Computed values

Crystal, Space group, Case, Functional, Cl off-site displacement [Å]
Cu, Fm-3m, "B-Cl pair (interstitial B and Cl on Cu's site), 108-site supercell, 3.97 Å apart, sharing 1 host neighbour, B beside 6 Cu", r²SCAN, 0.22